Calculations on the reaction O-H* + SiMe(NMe2)3 → O-SiMe(NMe2)2* + HNMe2 (first ligand exchange) on low-cristobalite SiO2(101) carrying 4.9 single (Q³) SiOH groups per 100 Å² (1.63 nm² cell) with HSE06-D3(BJ)//r2SCAN+rVV10 with a ωB97M-V cluster correction (remark: not checked against measurements) yield an energy change on reactant adsorption (adsorbed minus separated) of -1.07 eV, an overall reaction energy ΔE (isolated reactants → isolated products) of -1.17 eV, an energy change on going from infinitely separated reactants to surface-bound products, before any desorb of -1.50 eV and an energy cost of releasing the product molecule from the surface into the gas phase of 0.33 eV.